Formula  Space group  System  Method  Remark  Result
Sn₇Ge₃Si₄  P1, #1  neutral point defect V_Si (site 1 of 4), supercell size: 42 atoms  PBEsol  doubtful: a label or description may not fit the structure that was computed  mean outward shift of the defect site's first shell of neighbours -0.456 Å
ordered Sc₀.₃₇₅In₀.₂₅Al₀.₃₇₅N  P2/m, #10  neutral point defect V_In (site 2 of 2), supercell size: 32 atoms  r2SCAN  -  mean outward shift of the defect site's first shell of neighbours 0.035 Å; largest shift of a host atom 0.123 Å
ordered Cu₃In₀.₅Ga₀.₅  P-6m2, #187  neutral point defect Ga_Cu (site 2 of 2), supercell size: 24 atoms  r2SCAN  -  mean outward shift of the defect site's first shell of neighbours 0.029 Å; largest shift of a host atom 0.103 Å
intermetallic Mg₃Au₂In  Pmc2₁, #26  neutral point defect V_Au (next to 1 In and 8 Mg), supercell size: 24 atoms  r2SCAN  -  mean outward shift of the defect site's first shell of neighbours 0.055 Å; largest shift of a host atom 0.392 Å
intermetallic Ta₂MoCo₉  P-3m1, #164  neutral point defect V_Co (next to 8 Co, 1 Mo and 3 Ta), supercell size: 36 atoms  r2SCAN  -  mean outward shift of the defect site's first shell of neighbours -0.013 Å; largest shift of a host atom 0.091 Å
tin silicide (Sn₇Si₅)  Pm, #6  neutral point defect V_Si (site 4 of 5), supercell size: 24 atoms  r2SCAN  -  mean outward shift of the defect site's first shell of neighbours -0.280 Å; largest shift of a host atom 0.432 Å
zirconium nickel germanide (ZrNiGe₂)  P4/nmm, #129  neutral point defect V_Zr, supercell size: 32 atoms  r2SCAN  -  mean outward shift of the defect site's first shell of neighbours -0.035 Å; largest shift of a host atom 0.085 Å
NiSiP₂  P-4m2, #115  neutral point defect V_Si, supercell size: 32 atoms  r2SCAN  -  mean outward shift of the defect site's first shell of neighbours -0.568 Å; largest shift of a host atom 2.098 Å
intermetallic HfZrMnFe  F-43m, #216  neutral point defect Fe_Mn, supercell size: 32 atoms  PBEsol  -  mean outward shift of the defect site's first shell of neighbours 0.002 Å; largest shift of a host atom 0.004 Å
yttrium nickel phosphide (YNiP)  P6₃/mmc, #194  neutral point defect Y_Ni, supercell size: 36 atoms  r2SCAN  -  mean outward shift of the defect site's first shell of neighbours 0.143 Å; largest shift of a host atom 0.413 Å
Sr₂N₂Cl  C2/c, #15  neutral point defect V_N, supercell size: 30 atoms  r2SCAN  -  mean outward shift of the defect site's first shell of neighbours -0.634 Å; largest shift of a host atom 0.634 Å
FeB-type YCu  -  neutral point defect V_Cu, supercell size: 32 atoms  r2SCAN  -  mean outward shift of the defect site's first shell of neighbours 0.006 Å; largest shift of a host atom 0.090 Å
Na₂MnSiSe₄  P-4, #81  neutral point defect Mn_Na (site 3 of 3), supercell size: 32 atoms  r2SCAN  -  mean outward shift of the defect site's first shell of neighbours -0.219 Å; largest shift of a host atom 0.278 Å
intermetallic ScPd₁₄Zn  P4/mmm, #123  neutral point defect V_Pd (site 2 of 5), supercell size: 32 atoms  r2SCAN  -  mean outward shift of the defect site's first shell of neighbours -0.032 Å; largest shift of a host atom 0.048 Å
intermetallic TaNb₆  I4/mmm, #139  neutral point defect V_Ta, supercell size: 35 atoms  r2SCAN  -  mean outward shift of the defect site's first shell of neighbours -0.131 Å; largest shift of a host atom 0.134 Å
intermetallic Mg₁₄ZnGa  P-6m2, #187  neutral point defect Zn_Mg (next to 1 Ga, 10 Mg and 1 Zn), supercell size: 48 atoms  r2SCAN  -  mean outward shift of the defect site's first shell of neighbours -0.053 Å; largest shift of a host atom 0.126 Å